Simulation summary

MgIn2S3 (P-3m1, no. 164), same cell size and shape as MgY2S3 by r²SCAN => DOS near E_F (about ±0.2 eV) 0.364 states/eV per atom, Voigt–Reuss–Hill shear modulus 31.33 GPa, Hill-averaged Young's modulus 83.10 GPa, elastic stiffness constant C11 119.2 GPa, elastic stiffness constant C12 52.25 GPa, elastic stiffness constant C13 63.50 GPa